amorphous TiO₂ with 4.1×10¹⁴ OH/cm², reaction O-H* + TiCl4 → O-TiCl3* + HCl at a full inhibitor layer of acetylacetone (enol) (bound by Hacac + OH* → C5H7O2* + H2O; 2.0 per nm²), less one molecule per cell,, cell footprint 1.46 nm², gas pressure set to 10 Pa; transition-state theory on HSE06-D3(BJ)//r2SCAN+rVV10 (remark: not checked against measurements; one patch of a glass that a learned potential made; with estimated vibrations); Arrhenius activation energy of the reaction from the adsorbed state at 250 °C: 0.58 eV; lg(k/s⁻¹) for the reaction starting from the adsorbed state, 250 °C: 7.5; log kb (base 10, backward reaction, s⁻¹) at 250 °C: 8.4; Ea,des of the gaseous product at 250 °C (Arrhenius): 0.32 eV; log10[k_des(product) (s⁻¹)] at 250 °C: 12.2; log10 of the reaction probability per impingement at T = 250 °C: 0.0
bare Cu(111), reaction SiH(NMe2)3 → Si(NMe2)3* + H* (SiH(NMe2)3 = tris(dimethylamino)silane) at a full inhibitor layer of butanethiol (bound by BuSH → C4H9S* + ½ H2; 6.1 per nm²), 1.48 nm² cell, gas at 10 Pa; transition-state theory on r2SCAN+rVV10 (remark: not checked against measurements; a structure isn't fully relaxed; a surface atom is drawn up, over an unknown barrier; from a constrained structure, not a true saddle; its electronic state is in doubt; with estimated vibrations); Arrhenius activation energy of the reaction from the adsorbed state at 250 °C: 4.02 eV; log₁₀ of the Arrhenius prefactor for the surface reaction starting from the adsorbed state, in s⁻¹, at 250 °C: 12.1; lg(k/s⁻¹) for the reaction starting from the adsorbed state, 250 °C: -26.6; log10 of the reaction probability per impingement at T = 250 °C: -41.9
clean Ru(0001), reaction [C3H4F3S]* + HfCl4 → Cl* + [C3H4F3S]HfCl3 at a full inhibitor layer of CF3C2H4SH (bound by CF3C2H4SH → C3H4SF3* + ½ H2; 5.7 per nm²), less one molecule per cell,, cell footprint 1.57 nm², gas pressure set to 10 Pa; transition-state theory on r2SCAN+rVV10 (remark: not checked against measurements; from a constrained structure, not a true saddle; the products lie above the transition state; the reference layer relaxed to a lower form; the top may be a constrained point on the way into the layer; with estimated vibrations); Arrhenius activation energy of the reaction from the adsorbed state at 250 °C: 0.52 eV; log₁₀ of the Arrhenius prefactor for the surface reaction starting from the adsorbed state, in s⁻¹, at 250 °C: 12.4; lg(k/s⁻¹) for the reaction starting from the adsorbed state, 250 °C: 7.3; log10 of the reaction probability per impingement at T = 250 °C: -6.1
amorphous SiO₂ with 4.1×10¹⁴ OH/cm², reaction O-H* + HfCp(NMe2)3 → O-Hf(C5H5)(NMe2)2* + HNMe2 (HfCp(NMe2)3 = (cyclopentadienyl)tris(dimethylamido)hafnium) at a full inhibitor layer of (dimethylamino)dimethyl(octyl)silane (bound by SiMe2(nOct)(NMe2) + H* → SiC10H23* + C2H7N; 2.8 per nm²), less one molecule per cell,, cell footprint 1.45 nm², gas pressure set to 10 Pa; transition-state theory on ωB97M-V//r2SCAN+rVV10 (remark: not checked against measurements; an unconfirmed saddle; one patch of a glass that a learned potential made; the reference layer relaxed to a lower form; the slab has a lower form; with estimated vibrations); Arrhenius activation energy of the reaction from the adsorbed state at 250 °C: 0.83 eV; lg(k/s⁻¹) for the reaction starting from the adsorbed state, 250 °C: 1.3; log kb (base 10, backward reaction, s⁻¹) at 250 °C: 3.3; log10 of the reaction probability per impingement at T = 250 °C: -9.3
clean Co(0001), reaction Ru(chd)(CO)3 → C9H7O3Ru* + H* (by C-H scission; Ru(chd)(CO)3 = tricarbonyl(1,3-cyclohexadiene)ruthenium), cell footprint 0.84 nm², gas pressure set to 10 Pa; transition-state theory on r2SCAN+rVV10 (remark: this method missed its lab check on sticking probabilities; a higher saddle may lie on the way; a lower path may exist; with estimated vibrations); Arrhenius activation energy of the reaction from the adsorbed state at 250 °C: 0.38 eV; log₁₀ of the Arrhenius prefactor for the surface reaction starting from the adsorbed state, in s⁻¹, at 250 °C: 14.3; lg(k/s⁻¹) for the reaction starting from the adsorbed state, 250 °C: 10.6; log kb (base 10, backward reaction, s⁻¹) at 250 °C: 9.9; log10 of the reaction probability per impingement at T = 250 °C: 0.0
bare C54-phase TiSi₂(001), reaction MoO2Cl2 → MoOCl2* + O* at a full inhibitor layer of ethanol (bound by EtOH → C2H5O* + H*; 5.1 per nm²), cell footprint 1.57 nm², gas pressure set to 10 Pa; transition-state theory on optB88-vdW//r2SCAN+rVV10 (remark: not checked against measurements; from a constrained structure, not a true saddle; the inhibitors move aside, over an unknown barrier; the slab has a lower form; the top may be a constrained point on the way into the layer; with estimated vibrations); Arrhenius activation energy of the reaction from the adsorbed state at 400 °C: 0.40 eV; lg(k/s⁻¹) for the reaction starting from the adsorbed state, 400 °C: 7.8; log kb (base 10, backward reaction, s⁻¹) at 400 °C: 1.9; log10(forward TOF / s⁻¹) at 400 °C, without the back reaction: -0.5
dimerized Si(100)-(2×1) slab bearing one OH per dimer along one side of the row and one H per dimer along the other, reaction O-H* + MoCl5 → O-MoCl4* + HCl, cell footprint 1.18 nm², gas pressure set to 10 Pa; transition-state theory on r2SCAN+rVV10 (remark: this method missed its lab check on sticking probabilities; a lower, reacted state exists; includes a surface proton's move; other bonds change too); Arrhenius activation energy of the reaction from the adsorbed state at 250 °C: 0.79 eV; log₁₀ of the Arrhenius prefactor for the surface reaction starting from the adsorbed state, in s⁻¹, at 250 °C: 14.7; lg(k/s⁻¹) for the reaction starting from the adsorbed state, 250 °C: 7.1
hydroxylated hexagonal La2O3(0001), with 10.0 OH per nm², reaction [C6H5N]H* + Hf(NMe2)4 → [C6H5N]Hf(NMe2)3* + HNMe2 (Hf(NMe2)4 = tetrakis(dimethylamido)hafnium) at a full inhibitor layer of aniline (bound by aniline + OH* → C6H6N* + H2O; 3.3 per nm²), less one molecule per cell,, 1.20 nm² cell, gas at 10 Pa; transition-state theory on optB88-vdW//r2SCAN+rVV10 (remark: not checked against measurements; the slab has a lower form; the surface has many forms, and lower ones may exist; with estimated vibrations); Arrhenius activation energy of the reaction from the adsorbed state at 250 °C: 1.16 eV; lg(k/s⁻¹) for the reaction starting from the adsorbed state, 250 °C: -0.5; log10 of the reaction probability per impingement at T = 250 °C: -9.7
clean TiN(100), reaction Y(MeCp)3 → C18H20Y* + H* (by C-H scission, on the surface's metal atoms; Y(MeCp)3 = tris(methylcyclopentadienyl)yttrium), cell footprint 1.16 nm², gas pressure set to 10 Pa; transition-state theory on r2SCAN+rVV10 (remark: this method missed its lab check on sticking probabilities); Arrhenius activation energy of the reaction from the adsorbed state at 250 °C: 0.90 eV; log₁₀ of the Arrhenius prefactor for the surface reaction starting from the adsorbed state, in s⁻¹, at 250 °C: 13.1; lg(k/s⁻¹) for the reaction starting from the adsorbed state, 250 °C: 4.4; log kb (base 10, backward reaction, s⁻¹) at 250 °C: 1.8; log10 of the reaction probability per impingement at T = 250 °C: -3.5
Cu₂O(100) with 5.6 bridging OH/nm² (model of native copper oxide), reaction O-H* + MoO2(acac)2 → O-MoO2(acac)* + Hacac (MoO2(acac)2 = bis(acetylacetonato)dioxomolybdenum), cell footprint 1.43 nm², gas pressure set to 10 Pa; transition-state theory on rev-vdW-DF2//r2SCAN+rVV10 (remark: this method missed its lab check on sticking probabilities; a lower path may exist; crowded by its periodic images; the saddle covers only part of the step); Arrhenius activation energy of the reaction from the adsorbed state at 250 °C: 0.59 eV; lg(k/s⁻¹) for the reaction starting from the adsorbed state, 250 °C: 7.3; log10 of the reaction probability per impingement at T = 250 °C: -3.2
hydroxylated rutile SnO₂(110) carrying 4.7 terminal OH per nm² and 4.7 bridging OH per nm², reaction O-[C3H9Si]* + Hf(NMe2)4 → O-Hf(NMe2)3* + [C3H9Si]NMe2 (Hf(NMe2)4 = tetrakis(dimethylamido)hafnium) at a full inhibitor layer of (dimethylamino)trimethylsilane (bound by SiMe3(NMe2) + H* → SiC3H9* + C2H7N; 2.3 per nm²), cell footprint 1.29 nm², gas pressure set to 10 Pa; transition-state theory on optB88-vdW//r2SCAN+rVV10 (remark: not checked against measurements; a higher saddle may lie on the way; an unconfirmed saddle; may be too low, as electrons probably enter the slab's coarsely sampled conduction band; other bonds change too; sensitive to the slab's thickness; the true top may be higher; with estimated vibrations); Arrhenius activation energy of the reaction from the adsorbed state at 250 °C: 1.65 eV; lg(k/s⁻¹) for the reaction starting from the adsorbed state, 250 °C: -6.0; log kb (base 10, backward reaction, s⁻¹) at 250 °C: -12.8; log10 of the reaction probability per impingement at T = 250 °C: -18.1
amorphous MoO3 with 4.1 OH per nm² (a model of molybdenum's native oxide), carrying the product of O-H* + Mo(NMe2)4 → O-Mo(NMe2)3* + HNMe2, reaction Mo(NMe2)3* + H2 → MoH(NMe2)2* + HNMe2, cell footprint 1.46 nm², gas pressure set to 10 Pa; transition-state theory on rev-vdW-DF2//r2SCAN+rVV10 (remark: not checked against measurements; a spin crossing wasn't calculated; includes a rearrangement of the surface; its electronic state is in doubt; one patch of a glass that a learned potential made; the precursor's own reaction is doubtful); Arrhenius activation energy of the reaction from the adsorbed state at 250 °C: 0.95 eV; lg(k/s⁻¹) for the reaction starting from the adsorbed state, 250 °C: 3.2
amorphous Si3N4 with 4.3 NH2 and 4.3 NH per nm², reaction N-H* + HfCl4 → N-HfCl3* + HCl at a full inhibitor layer of (3-aminopropyl)triethoxysilane (bound by APTES → SiC9H22NO3* + H*; 1.7 per nm²), less one molecule per cell,, 1.16 nm² cell, gas at 10 Pa; transition-state theory on rev-vdW-DF2//r2SCAN+rVV10 (remark: not checked against measurements; an unconfirmed saddle; its edge-sharing tetrahedra may be unusually reactive; one patch of a glass that a learned potential made; the slab has a lower form; with estimated vibrations); Arrhenius activation energy of the reaction from the adsorbed state at 250 °C: 0.67 eV; lg(k/s⁻¹) for the reaction starting from the adsorbed state, 250 °C: 6.7; log kb (base 10, backward reaction, s⁻¹) at 250 °C: 12.1; log10 of the reaction probability per impingement at T = 250 °C: 0.0
Si0.5Ge0.5(100), with OH on each dimer's Si and H on its Ge, on alternate sides of the row, reaction Ge-H* + Ru(EtCp)2 → Ge-Ru(EtCp)* + EtCpH (Ru(EtCp)2 = bis(ethylcyclopentadienyl)ruthenium), 1.22 nm² cell, gas at 10 Pa; transition-state theory on HSE06-D3(BJ)//r2SCAN+rVV10 (remark: r2SCAN+rVV10 missed its lab check on sticking probabilities; a lower path may exist; crowded by its periodic images; one random arrangement of the alloy); Arrhenius activation energy of the reaction from the adsorbed state at 250 °C: 2.23 eV; lg(k/s⁻¹) for the reaction starting from the adsorbed state, 250 °C: -8.8; log kb (base 10, backward reaction, s⁻¹) at 250 °C: 1.5; log10 of the reaction probability per impingement at T = 250 °C: -17.0
clean W(110), reaction Ta(NtBu)(NMe2)3 → C10H26N4Ta* + H* (by C-H scission; Ta(NtBu)(NMe2)3 = (tert-butylimido)tris(dimethylamido)tantalum) at a full inhibitor layer of butanethiol (bound by BuSH → C4H9S* + ½ H2; 6.1 per nm²), cell footprint 1.48 nm², gas pressure set to 10 Pa; transition-state theory on optB88-vdW//r2SCAN+rVV10 (remark: not checked against measurements; from a constrained structure, not a true saddle; with estimated vibrations); Arrhenius activation energy of the reaction from the adsorbed state at 250 °C: 6.23 eV; lg(k/s⁻¹) for the reaction starting from the adsorbed state, 250 °C: -50.9; log10 of the reaction probability per impingement at T = 250 °C: -64.0
bare Pt(111), reaction Ru(tmm)(CO)3 → Ru(tmm)(CO)2* + CO* (Ru(tmm)(CO)3 = tricarbonyl(trimethylenemethane)ruthenium) at a full inhibitor layer of 3-hexyne (bound by hexyne → C6H9* + ½ H2; 3.0 per nm²), less one molecule per cell,, 1.67 nm² cell, gas at 10 Pa; transition-state theory on rev-vdW-DF2//r2SCAN+rVV10 (remark: not checked against measurements; from a constrained structure, not a true saddle; the top may be a constrained point on the way into the layer; with estimated vibrations); Arrhenius activation energy of the reaction from the adsorbed state at 250 °C: 0.10 eV; lg(k/s⁻¹) for the reaction starting from the adsorbed state, 250 °C: 12.6; log kb (base 10, backward reaction, s⁻¹) at 250 °C: 3.0; log10(forward TOF / s⁻¹) at 250 °C, without the back reaction: -1.3